Formula  Symmetry  Case  Functional  Remark  Change in net magnetisation [μ_B]
rhombohedral HgK4As2  R-3m, rhombohedral  neutral mercury vacancy, Hg-rich limit  r2SCAN+rVV10  ends as As on Hg's site beside a vacancy of As  0.0
tetragonal FeBa3SbO7  I4mm, tetragonal  neutral barium vacancy, lattice site 2a (0 0 0.37), μ_Ba at the Ba-rich limit  r2SCAN+U  -  0.0
chalcopyrite cadmium tin diphosphide  -  neutral tin vacancy, Sn-rich limit  r2SCAN+rVV10  ends as P on Sn's site beside a vacancy of P  0.0